Calculated properties

When Ge1 Ru4 Si1 [P4/mmm] (at the lattice parameters of Pt₄GeSi) is calculated with WC, the calculated band gap is 0.00 eV.